Computed values

harmonic transition-state theory on RPBE//rev-vdW-DF2 gives the reaction Ru(acac)3* → Ru(CH3C(O)CHC(CH2)O)(acac)2* + H* on Ru(0001) precovered with 1.3 acac per nm² (1.59 nm² cell, acac: acetylacetonate) (remark: may be too fast, as any rise to the separated fragments isn't counted; the reactant is unbound in this method, so this means little) a log10(k_f/s⁻¹) at 200 °C of 12.2, a log10(k_f/s⁻¹) at 300 °C of 12.3 and a log10(k_f/s⁻¹) at 400 °C of 12.4. harmonic transition-state theory on optB88-vdW//rev-vdW-DF2 gives the reaction Rh(Me-amd)(CO)2* + H* → Rh(CO)2* + HMe-amd* on Rh(111) (HMe-amd: N,N'-dimethylacetamidine, Me-amd: N,N'-dimethylacetamidinate) (remark: the same calculation in rev-vdW-DF2 missed its lab check on barriers; DFT didn't follow the whole path) a log10 of the site-normalized forward rate constant in s⁻¹ at unit coverages, 200 °C of 4.7, a log10 of the site-normalized forward rate constant in s⁻¹ at unit coverages, 300 °C of 6.3, a log10 of the site-normalized forward rate constant in s⁻¹ at unit coverages, 400 °C of 7.3 and a common logarithm of the rate constant of the back reaction in s⁻¹ per site, at 300 °C and unit coverages of 8.8. harmonic transition-state theory on rev-vdW-DF2 gives the conversion of adsorbed Ti(NH₃)I₂ to adsorbed Ti(NH₂)(HI)I on the N/Ti-terminated TiN(100) surface (remark: this method missed its lab check on barriers; only an estimate, as no saddle converged) a log10(k_f/s⁻¹) at 200 °C of 2.2, a log10(k_f/s⁻¹) at 300 °C of 4.1, a log10(k_f/s⁻¹) at 400 °C of 5.4 and a log10(k_−1/s⁻¹), reverse step, T = 300 °C of 13.1. harmonic transition-state theory on r²SCAN+rVV10//rev-vdW-DF2 predicts that the surface reaction CHCHCHC(ads) + O(ads) → CCHCHC(ads) + OH(ads) on Mo(110) (remark: the same calculation in rev-vdW-DF2 missed its lab check on barriers) has a log10 of the site-normalized forward rate constant in s⁻¹ at unit coverages, 200 °C of -0.9, a log10 of the site-normalized forward rate constant in s⁻¹ at unit coverages, 300 °C of 1.6, a log10 of the site-normalized forward rate constant in s⁻¹ at unit coverages, 400 °C of 3.3 and a common logarithm of the rate constant of the back reaction in s⁻¹ per site, at 300 °C and unit coverages of 8.3.